Computed values

| compound | symmetry | functional | remark | heat of formation [eV atom⁻¹] |
|---|---|---|---|---|
| Cu2MnSiS4 | I-42m, #121 | WC | doubtful: it includes the strain energy of another functional's geometry | -0.5 |
| Lu3NiAl3Ge2 | P-62m, #189 | GGA-PBEsol | - | -0.8 |
| Rb2AsOF5 | I4mm, #107 | SevenNet-0 (machine-learned potential) | - | -2.3 |
| Sc2Ni6Si | P-3m1, #164 | PET-OMat-S (machine-learned potential) | - | -0.5 |
| SrYAuSe3 | P2_1/m, #11 | PET-OMat-S (machine-learned potential) | - | -1.5 |